Computed values

Within HSE06-D3(BJ)//r2SCAN+rVV10, the etch step (*Si)2(*SiH)SiF + HF(g) + H2O(g) → (*Si)(*SiH)SiF2 + *SiH + H2O(g) (HF breaking the Si-Si back bond, with H2O as the proton's relay; biaxially strained by -2%) on hydrogen-passivated Si(100)-2×1 surface with one hydrogen atom on each dimer atom (supercell cross-section 1.14 nm²) (remark: not checked against measurements) is found to have a co-adsorption energy of both molecules before reaction (negative if bound) of -0.79 eV, a reaction energy (from the separated reactants to the separated products) of -0.56 eV, a reaction energy (from the separated reactants to the adsorbed products, before desorption) of -0.84 eV and a desorption energy of the gaseous product of 0.27 eV. V_O + 2 F near the a-HfO2/a-InGa3Zn2O8 interface (in the amorphous HfO2, 0.1 Å away from interface 2) was studied in hybrid DFT (HSE06) (remark: one site in one model), where its net spin moment (charge state 0) equals 0.00 μB. Within r2SCAN with half a core hole, an O atom (neighbours Ga at 2.01 Å (which has 5 O), In at 2.20 Å (5 O), In at 2.20 Å (5 O), In at 2.27 Å (5 O)) in amorphous 3:1:1 indium-gallium-zinc oxide (no defects, quench #3, broadening = 1 eV, energy calibrated to expt. ZnO peak) (remark: not checked against measurements; a learned potential made the glass) is found to have a peak cross-section of the O K-edge absorption (1st of 5 peaks) of 0.96 Mb, a peak cross-section of the O K-edge absorption (2nd of 5 peaks) of 0.92 Mb, a peak cross-section of the O K-edge absorption (3rd of 5 peaks) of 0.90 Mb, a peak cross-section of the O K-edge absorption (4th of 5 peaks) of 0.89 Mb and a peak cross-section of the O K-edge absorption (5th of 5 peaks) of 0.51 Mb. Within HSE06 on r2SCAN geometries, an In atom (bonded to 6 O; 3.92 Å from the defect) at interstitial H (charge -1; as H on metal; nearest metals In at 1.8 Å, Ga at 2.1 Å, In at 2.3 Å, Ga at 3.3 Å and In at 3.4 Å) in amorphous oxide of In and Ga in the atomic ratio 1:1 (remark: such values missed their lab check, which had only other elements; a learned potential made the glass; usually not the lowest form at this charge) is found to have a quadrupole coupling C_Q of ¹¹⁵In of -233 MHz. An Al atom (bonded to 3 N, and to O of the surface) of intact adsorbed Al(NMe2)3 on α-cristobalite SiO2(101) surface with 4.9 single silanol groups per nm² (surface concentration Γ = 0.61 nm⁻²) was studied in PBEsol ΔSCF on r2SCAN+rVV10 geometries (remark: its lab check passed, but had no case like this; its calibration, in a metal, may not carry over; at best metastable, as a reacted form is lower), where its core-level Al 2p3/2 binding energy (from the vacuum level of the adsorbate-free surface, calibrated to one measured line) equals 79.02 eV. Within DFT (r2SCAN), an O atom (bonded to 1 In, 1 Ga and 1 Zn at 1.85 to 2.18 Å) in amorphous 2:1:2 indium-gallium-zinc oxide (pristine structure from quench run 2) (remark: such values missed their lab check; a learned potential made the glass; the sign means little, as η is near 1) is found to have a quadrupole coupling C_Q of ¹⁷O of 4.06 MHz and a field-gradient asymmetry η of 0.94. (0001)-oriented wurtzite AlN between shorted (111)-oriented copper electrodes (8-cation-plane slab, fcc Cu epitaxially strained to the slab, atomically abrupt contacts, no domain walls) was studied in r2SCAN+rVV10 (remark: not checked against measurements), where its out-of-plane electric field in the film (negative if it opposes the polarization) equals -2.2 MV/cm. Interstitial Ti in diamond-cubic Ge [Fd-3m] (net spin 2 μB at charge +2 and 3 μB at charge +1) was studied in HISS (remark: such values missed their lab check), where its vertical emission energy if radiative (electron capture at charge +2) equals 0.68 eV, its vertical photoionization energy (electron release from charge +1) equals 0.78 eV, its vertical emission energy if radiative (hole capture at charge +1) equals 0.28 eV and its vertical photoionization energy (hole release from charge +2) equals 0.39 eV. Within ωB97M-V/SMD//B3LYP-D4, F⁻-induced Si–O bond scission in the SiO2 model cluster Si(OSiH3)2F-OSiH3 in water (3 additional explicit water molecules, 1 M etchant, associative mechanism) (remark: this method missed its lab check) is found to have a gas-phase electronic part of the Gibbs energy barrier at 25 °C of -30.4 kJ/mol, a continuum solvation part of the Gibbs energy barrier at 25 °C of 21.6 kJ/mol, a zero-point part of the Gibbs energy barrier at 25 °C of 7.6 kJ/mol, a thermal enthalpy part of the Gibbs energy barrier at 25 °C of -13.6 kJ/mol and an entropic (-TΔS) part of the Gibbs energy barrier at 25 °C of 91.6 kJ/mol. Within PBE0-D3(BJ)/SMD//B3LYP-D4, the aqueous reaction Si(NH2)3(NHSiF3) + H2O → SiF3(NH2) + Si(OH)(NH2)3 (undissociated molecules at 1 mol/L in pure water, no explicit solvent) (remark: checked against only a few measurements) is found to have a Gibbs energy of reaction at 25 °C of -36.0 kJ/mol. Within DFT (r2SCAN), Ru on Al's site in α-AlF3 [R-3c] is found to have a Bader charge of the Ru atom (defect charge +2) of 2.59 e, a Bader charge of the Ru atom (defect charge +1) of 2.30 e, a Bader charge of the Ru atom (defect charge 0) of 1.90 e and a Bader charge of the Ru atom (defect charge -1) of 1.37 e. Within ωB97M-V/SMD//B3LYP-D4, the B-N hydrolysis step in acidic wet etching of SiBN (modeled by the B(OH)2-NHSiH3 cluster) with aqueous H3O⁺ (3 additional explicit water molecules, 1 M etchant, associative mechanism) (remark: this method missed its lab check; in ωB97M-V/SMD it lies below a neighboring minimum, so is no barrier from that side) is found to have a Gibbs energy of the second transition state relative to the separated reactants (H transfer, 25 °C) of 26.6 kJ/mol. Within DD-PBE0, the F_O defect in a-Ga-Zn-O (Ga/Zn = 1/5) (n-type limit (EF at the CBM), ½F2 and ½O2 reservoirs, O site with pre-defect bonds to Zn of 1.96, 2.00, 2.02 and 2.03 Å) (remark: a learned potential made the glass; not checked against measurements; one site in one model) is found to have a formation energy (charge +1) of -0.02 eV. Within DFT (LDA), a bilayer van der Waals heterostructure of WS2 on MoS2 with parallel alignment and AbA CaC stacking order (stacking written from the bottom layer up, anion sites capitalized, lattice mismatch fully accommodated by strain, field-effect doping with two symmetric gates, 300 K electronic temperature, no relaxation upon doping) (remark: not checked against measurements) is found to have an electronic free energy relative to AbA BcB stacking with 3×10¹³ holes per cm² of -1.42 meV per unit cell, an electronic free energy relative to AbA BcB stacking with 1×10¹³ holes per cm² of -1.50 meV per unit cell, an electronic free energy relative to AbA BcB stacking with 0.3×10¹³ holes per cm² of -1.53 meV per unit cell, an electronic free energy relative to AbA BcB stacking with no carriers of -1.54 meV per unit cell, an electronic free energy relative to AbA BcB stacking with 0.3×10¹³ electrons per cm² of -1.41 meV per unit cell and an electronic free energy relative to AbA BcB stacking with 1×10¹³ electrons per cm² of -1.14 meV per unit cell. the aqueous reaction of water with the GeSn model cluster Ge(OH)3-SnH3 that breaks the Ge–Sn bond (associative pathway in pure water, 3 extra explicit H2O) was studied in r2SCAN-D4/SMD//B3LYP-D4 (remark: this method missed its lab check), where its Gibbs energy of the reactant complex relative to the separated reactants (25 °C) equals 11.7 kJ/mol, its Gibbs energy of the first intermediate relative to the separated reactants (adduct, 25 °C) equals 74.7 kJ/mol, its Gibbs energy of the second transition state relative to the separated reactants (Ge-Sn breaks, 25 °C) equals 111.9 kJ/mol, its Gibbs energy of the second intermediate relative to the separated reactants (with the bond broken and a new group on the center, 25 °C) equals 100.8 kJ/mol, its Gibbs energy of the third transition state relative to the separated reactants (H transfer, 25 °C) equals 116.0 kJ/mol and its Gibbs energy of the product complex relative to the separated reactants (25 °C) equals 30.1 kJ/mol. Within ωB97M-V//PBE0-D3(BJ), the gas-phase reaction SePhCl → SeCl + Ph (remark: not checked against measurements) is found to have a bond dissociation enthalpy at 298 K of 302.9 kJ/mol, a Gibbs energy of reaction at 298 K and 1 bar of 255 kJ/mol, a Gibbs energy of reaction at 500 K and 1 bar of 222 kJ/mol and a Gibbs energy of reaction at 700 K and 1 bar of 188 kJ/mol. The reaction Hf(OtBu)4 → Hf(OtBu)3* + OtBu* (Hf(OtBu)4 = tetrakis(tert-butoxo)hafnium) at a full inhibitor layer of ethanol (bound by EtOH → C2H5O* + ½ H2; 5.7 per nm²) on clean (0001) surface of ruthenium (in-plane cell area 1.57 nm², pressure of the gas 10 Pa) was studied in transition-state theory on rev-vdW-DF2//r2SCAN+rVV10 (remark: not checked against measurements; from a constrained structure, not a true saddle; the inhibitors move aside, over an unknown barrier; with estimated vibrations), where its log10 of the rate constant of the reaction from the adsorbed state in s⁻¹ (250 °C) equals -25.6. Within r2SCAN+rVV10, rs-Ga0.75Sc0.25N with 8.33 cation% Lu (unstressed, disorder represented by a single Ga32Sc12Lu4N48 quasirandom cell) (remark: not checked against measurements) is found to have a lattice constant a of 4.341 Å. Ca2 Mg1 Pt2 [Immm, No. 71] was studied in r2SCAN with spin–orbit coupling (remark: not checked against measurements), where its electron-phonon coupling constant λ equals 0.240, its transport electron-phonon coupling constant λ_tr (along a) equals 0.229, its transport electron-phonon coupling constant λ_tr (along b) equals 0.253, its transport electron-phonon coupling constant λ_tr (along c) equals 0.208 and its logarithmic average phonon energy ω_log equals 12.5 meV. Within r2SCAN on HSE06 geometries, Si on Hf's site in HfSiO4 [I41/amd] (charge -1, spin 1/2, about C1 symmetry, nucleus: O with 2 Si at 1.67 to 1.78 Å and 1 Hf at 2.22 Å, 1.78 Å from the atom with the most spin) (remark: in a test radical the isotropic part was over 25% off the all-electron value) is found to have an isotropic ¹⁷O hyperfine coupling a of -19.9 MHz and an axial ¹⁷O hyperfine coupling b (A∥ = a + 2b) of -5.75 MHz. Within optB88-vdW//r2SCAN+rVV10, the reaction HfCl4 → HfCl3* + Cl* on Mo native oxide, modeled as a-MoO3 with 4.1 OH/nm² (simulation cell cross-section 1.46 nm²) (remark: not checked against measurements; one patch of a glass that a learned potential made) is found to have a reaction energy (from the separated reactants to the adsorbed products) of -1.08 eV. hydroxylated wurtzite ZnO(0001) bearing 5.6 μ-OH per nm², after Cl replaced 3.7 OH per nm² (1.08 nm^2 surface supercell) was studied in r2SCAN+rVV10 (remark: the polar slab has an unscreened field), where its highest occupied level of the slab's upper half (relative to vacuum) equals -6.59 eV and its lowest unoccupied level of the slab's upper half (relative to vacuum) equals -4.88 eV. Within r2SCAN+rVV10, a substrate-free ZrO2 film 6 cation layers thick, cut parallel to the (101) plane of the tetragonal P42/nmc crystal (Al one cation layer below the outermost, 2 Al-for-Zr substitution and 1 missing O per 45 Å² cell, nothing adsorbed, axes of the 3.6 × 3.6 × 5.2 Å cell) (remark: not checked against measurements) is found to have a solution energy (taking up corundum and giving off monoclinic ZrO2) of 0.789 eV per Al and a change on doping in the vacuum-level step (face near the dopants minus far face) of -0.77 eV. the reaction Mo(C6H6)2* + O* → Mo(C6H6)* + cyclo[CH(O)CHCHCHCHCH]* on Mo(110) was studied in optB88-vdW//rev-vdW-DF2 (remark: the same calculation in rev-vdW-DF2 missed its lab check; the path may rise further; only an estimate, as no saddle converged), where its activation barrier from the separately adsorbed reactants equals 1.23 eV. An H atom (neighbours Zn at 1.63 Å (which has 3 O), Zn at 1.70 Å (4 O); nearest O at 2.74 and 2.79 Å) at an O vacancy holding two H (charge +2; as one H on metal and a hydroxyl; the missing O was bonded to 2 In and 2 Zn; nearest metals Zn at 1.7 Å, Zn at 1.9 Å, In at 2.9 Å, In at 3.4 Å and Ga at 3.5 Å) in melt-quenched amorphous InGaZnO4 (quench rate 270 K/ps) was studied in HSE06 on r2SCAN geometries (remark: such values missed their lab check, which had only other elements; a learned potential made the glass; includes a lasting rearrangement of the glass), where its quadrupole coupling C_Q of ²H equals 0.065 MHz and its field-gradient asymmetry η equals 0.46. Within PBE0-D3(BJ)/SMD//B3LYP-D4, Ge–H bond scission by HF2⁻(aq) in the SiGe model cluster Ge(SiH3)(OH)2–H (3 additional explicit water molecules, 1 M etchant, associative mechanism) (remark: this method missed its lab check; ωB97M-V's barriers for Ge and SiGe are far above those from measured etch rates) is found to have a Gibbs energy barrier at 25 °C (largest rise from the reactants or any minimum reached first) of 104.9 kJ/mol and a log10 of the Eyring rate per bond in s⁻¹ (25 °C, 1 mol/L of etchant) of -5.6. polar orthorhombic ZrO2 whose cation sites are 6.25% La and 6.25% Al, with 3.12% of the O sites vacant to compensate (unstressed, one Zr28La2Al2O62 special quasi-random structure, single-domain, long axis labelled 1, positive 3 along the polarization relative to the fluorite parent phase) was studied in DFT (r2SCAN) (remark: not checked against measurements; the polar phase is strongly distorted), where its elastic constant C44 equals 58 GPa, its elastic constant C55 equals 46 GPa and its elastic constant C66 equals 76 GPa. the gas-phase ion-pair formation e⁻ + ZnMe(tBu) → Zn(tBu)⁺ + CH3⁻ + e⁻ was studied in B2GP-PLYP-D3(BJ)//ωB97X-D3(BJ) (remark: not checked against measurements), where its thermochemical threshold energy at 0 K equals 9.45 eV. BCl3 adsorbed on bare C54-TiSi2(001) (coverage 0.64 per nm², intact) was studied in rev-vdW-DF2 (remark: not checked against measurements; the thin slab distorts; the surface is metastable, as it has a lower form), where its adsorption energy (negative if bound) equals -2.38 eV. the gas-phase ion-pair formation e⁻ + SiF3(SMe) → SiF2(SMe)⁺ + F⁻ + e⁻ was studied in B2GP-PLYP-D3(BJ)//ωB97X-D3(BJ) (remark: not checked against measurements), where its thermochemical threshold energy at 0 K equals 10.94 eV. Within r2SCAN+rVV10, the reaction Ru(dmbd)(CO)3 → Ru(dmbd)(CO)2* + CO (Ru(dmbd)(CO)3 = tricarbonyl(2,3-dimethylbutadiene)ruthenium) on amorphous Al2O3 with 7.2×10¹⁴ OH/cm² (simulation cell cross-section 1.11 nm²) (remark: one patch of a glass that a learned potential made; the slab has a lower form) is found to have a Ru-O distance at the transition state (a bond that the reaction forms) of 2.77 Å, a Ru-C distance at the transition state (a bond that the reaction breaks) of 2.76 Å, a lower bound on the transition state's imaginary frequency of 139 cm-1 and a zero-point correction to the transition-state energy (relative to the separated reactants) of -0.01 eV. Within rev-vdW-DF2, solid In(C12H22N3)(Me)2 (C12H22N3 has SMILES CN(C)Cc1ccc(CNC(C)(C)C)[n-]1) (molecular crystal, space group P21/c, 4 formula units per primitive cell, hypothetical packing copied from the Al analogue) (remark: this method missed its lab check on differences between like compounds; the real compound may be bridged, and far less volatile; this functional's sublimation energies depend on the pseudopotentials) is found to have a static sublimation energy (no vibrations) of 124.4 kJ/mol, a sublimation enthalpy at 298 K (estimated as the static energy minus 2RT) of 119.4 kJ/mol, an energy to separate the crystal into unrelaxed molecules of 137.1 kJ/mol and an energy change of a free molecule on relaxing from its shape in the crystal of -12.7 kJ/mol.